Computed values

crystal; system; functional; remark; ε(0/-1) − E_VBM, GaN [eV]
O vacancy close to the SiO2/GaN interface for the two polar orientations of GaN; GaN(0001)/a-SiO2, Ga face, interface 1, 0.7 Å into a-SiO2, site coordinated by 2 Ga + 1 Si; DFT (r2SCAN); "one site in one model; one charge is only metastable; the same calculation in HSE06 missed its lab check"; 2.66